According to HSE06 on r2SCAN+rVV10 geometries, Ca-substituted m-phase ZrO2 (P21/c) with a Ca cation fraction of 3.12% and a compensating O-vacancy fraction of 1.56% (clamped to the polar phase's (001) plane at +2% biaxial strain, in its own lowest orientation, one quasi-random Zr31CaO63 cell) (remark: not checked against measurements) has an E_HOMO − E_HOMO(polar Pca2_1 film), anion-aligned of 0.04 eV and a CBM position referenced to the CBM of the polar Pca21 film, using anion alignment of 0.27 eV.
At the HSE06 on r2SCAN+rVV10 geometries level, t-phase HfO2 (P42/nmc) with 3.12% Sr (cation-site basis) and 1.56% compensating O vacancies (O-site basis) (clamped to the polar phase's (111) plane at +3% biaxial strain, in its own lowest orientation, one quasi-random Hf31SrO63 cell) (remark: not checked against measurements; the tetragonal cell is distorted, and is tetragonal only on average) shows an E_HOMO − E_HOMO(polar Pca2_1 film), anion-aligned of 0.03 eV and a CBM position referenced to the CBM of the polar Pca21 film, using anion alignment of 0.49 eV.
According to HSE06 on r2SCAN+rVV10 geometries, Ba-substituted m-phase ZrO2 (P21/c) with a Ba cation fraction of 3.12% and a compensating O-vacancy fraction of 1.56% (clamped to the polar phase's (001) plane at -1% biaxial strain, in its own lowest orientation, one quasi-random Zr31BaO63 cell) (remark: not checked against measurements) has an E_HOMO − E_HOMO(polar Pca2_1 film), anion-aligned of -0.06 eV and a CBM position referenced to the CBM of the polar Pca21 film, using anion alignment of -0.08 eV.
According to HSE06 on r2SCAN+rVV10 geometries, tetragonal (P42/nmc) ZrO2 with Ge on 6.25% of the cation sites (clamped to the polar phase's (111) plane at -2% biaxial strain, in its own lowest orientation, one quasi-random Zr30Ge2O64 cell) (remark: not checked against measurements) has an E_HOMO − E_HOMO(polar Pca2_1 film), anion-aligned of -0.09 eV and a CBM position referenced to the CBM of the polar Pca21 film, using anion alignment of 0.27 eV.
At the HSE06 on r2SCAN+rVV10 geometries level, polar orthorhombic (Pca21) Hf0.5Zr0.5O2 with La on 6.25% of the cation sites and compensating vacancies on 1.56% of the O sites (clamped to the polar phase's (001) plane at -1% biaxial strain, in its own lowest orientation, one quasi-random Hf15Zr15La2O63 cell) (remark: not checked against measurements) shows an E_HOMO − E_HOMO(polar Pca2_1 film), anion-aligned of 0.00 eV and a CBM position referenced to the CBM of the polar Pca21 film, using anion alignment of 0.00 eV.
According to HSE06 on r2SCAN+rVV10 geometries, HfO2 (T phase, P42/nmc symmetry) (clamped to the polar phase's (101) plane at +1% biaxial strain, in its own lowest orientation) (remark: not checked against measurements) has an E_HOMO − E_HOMO(polar Pca2_1 film), anion-aligned of -0.20 eV and a CBM position referenced to the CBM of the polar Pca21 film, using anion alignment of 0.07 eV.
According to HSE06 on r2SCAN+rVV10 geometries, t-phase Hf0.5Zr0.5O2 (P42/nmc) with 6.25% Sc (cation-site basis) and 1.56% compensating O vacancies (O-site basis) (clamped to the polar phase's (111) plane at +1% biaxial strain, in its own lowest orientation, one quasi-random Hf15Zr15Sc2O63 cell) (remark: not checked against measurements) has an E_HOMO − E_HOMO(polar Pca2_1 film), anion-aligned of -0.03 eV and a CBM position referenced to the CBM of the polar Pca21 film, using anion alignment of 0.50 eV.
At the HSE06 on r2SCAN+rVV10 geometries level, titanium-doped o-HfO2 (Pbcn), dopant content 6.25% of cation sites (clamped to the polar phase's (111) plane at +3% biaxial strain, in its own lowest orientation, one quasi-random Hf30Ti2O64 cell) (remark: not checked against measurements) shows an E_HOMO − E_HOMO(polar Pca2_1 film), anion-aligned of -0.26 eV and a CBM position referenced to the CBM of the polar Pca21 film, using anion alignment of 0.24 eV.
According to HSE06 on r2SCAN+rVV10 geometries, t-phase Hf0.5Zr0.5O2 (P42/nmc) with 6.25% Y (cation-site basis) and 1.56% compensating O vacancies (O-site basis) (clamped to the polar phase's (001) plane at 0% biaxial strain, in its own lowest orientation, one quasi-random Hf15Zr15Y2O63 cell) (remark: not checked against measurements; the tetragonal cell is distorted, and is tetragonal only on average) has an E_HOMO − E_HOMO(polar Pca2_1 film), anion-aligned of -0.10 eV and a CBM position referenced to the CBM of the polar Pca21 film, using anion alignment of 0.78 eV.
At the HSE06 on r2SCAN+rVV10 geometries level, Ti-doped tetragonal Hf0.5Zr0.5O2 (P42/nmc) with 6.25% of the cation sites substituted (clamped to the polar phase's (001) plane at +1% biaxial strain, in its own lowest orientation, one quasi-random Hf15Zr15Ti2O64 cell) (remark: not checked against measurements; the tetragonal cell is distorted, and is tetragonal only on average) shows an E_HOMO − E_HOMO(polar Pca2_1 film), anion-aligned of -0.15 eV and a CBM position referenced to the CBM of the polar Pca21 film, using anion alignment of 0.37 eV.
At the HSE06 on r2SCAN+rVV10 geometries level, antipolar orthorhombic (Pbca) ZrO2 with Sr on 3.12% of the cation sites and compensating vacancies on 1.56% of the O sites (clamped to the polar phase's (111) plane at -3% biaxial strain, in its own lowest orientation, one quasi-random Zr31SrO63 cell) (remark: not checked against measurements) shows an E_HOMO − E_HOMO(polar Pca2_1 film), anion-aligned of -0.10 eV and a CBM position referenced to the CBM of the polar Pca21 film, using anion alignment of 0.22 eV.
At the HSE06 on r2SCAN+rVV10 geometries level, ZrO2 (T phase, P42/nmc symmetry) (clamped to the polar phase's (001) plane at +2% biaxial strain, in its own lowest orientation) (remark: not checked against measurements; the tetragonal cell is distorted, and is tetragonal only on average) shows an E_HOMO − E_HOMO(polar Pca2_1 film), anion-aligned of -0.13 eV and a CBM position referenced to the CBM of the polar Pca21 film, using anion alignment of 0.07 eV.